Computed values

compound & symmetry & case & functional & remark & result \\
\hline
L11 CuNi & - & under uniaxial strain of -2.4% in the [1-100] direction & WC & doubtful & DOS within ~0.2 eV of E_F 0.798 states/eV per atom \\
Ge3O8Ti & Immm, orthorhombic & cell parameters taken from TiSi3O8 & DFT-PBE & - & static dielectric constant κ 24 \\
CdSeSnTe & R3m, rhombohedral & cell parameters taken from SnGeSeTe & rev-vdW-DF2 & - & DOS within ~0.2 eV of E_F 0.178 states/eV per atom; average v_F 5.278 10⁵ m/s \\
HSbSe2Sr & - & free-standing 2D crystal, cell parameters taken from SrSbSe2F & DFT-PBEsol & - & height difference Δz between the highest and lowest atoms 11.00 Å; H-site bond length averaged over the 4 nearest neighbours 2.468 Å \\
CoCu2Ni & P2/m, monoclinic & - & WC & - & total magnetic moment per atom 0.5 Bohr magnetons per atom \\
Ge2Zn3As2O2 & I4/mmm & - & DFT-PBEsol & - & ρ 6.306 g/cm³; mean distance to the closest neighbouring atom 2.330 Å; a-axis length 3.969 Å; c 17.50 Å; Ge-site bond length averaged over the 4 nearest neighbours 2.435 Å \\
CdHgSe2 & P-4m2, tetragonal & biaxially strained by +1% in the (001) plane, cell otherwise fixed & DFT-PBEsol & without LO-TO splitting & highest phonon wavenumber at q = 0 (without LO–TO splitting) 174 cm-1 \\
Al2SSe & P-6m2, hexagonal & (0001) biaxial strain, ε = +4.5% & HSE06@PBE & - & calculated direct band gap 2.171 eV \\